Simulation summary

Crystal & System & Method & Remark & Result \\
\hline
(0001)-oriented wurtzite-phase ZnO, surface-hydroxylated to 5.6 bridging OH groups/nm² & surface O atom (bonded to H and 2 Zn; accepting an H bond from O; 0.2 Å above the adsorbate-free surface's top heavy atom) beside reacted ZnEt2 (split into C2H5Zn (on O) and C2H5 (on Zn)), adsorbate coverage of 0.92 per nm² & r2SCAN+rVV10 & the slab has an unscreened polarization field; other products may be lower & interatomic distance between bonded O and H atoms 0.96 angstrom; interatomic distance between bonded O and Zn atoms 2.06 angstrom; acceptor···H separation in the H bond accepted from O–H 1.97 angstrom \\
2H-tungsten diselenide & nearest-neighbor O$_\text{Se}$–H$_\text{i}$ pair, C_3v-symmetric center with charge 0, 2H host at measured lattice parameters & PBEsol & - & defect bond length d_O-H from a single-k-point calculation in the 72-site supercell 1.009 angstrom \\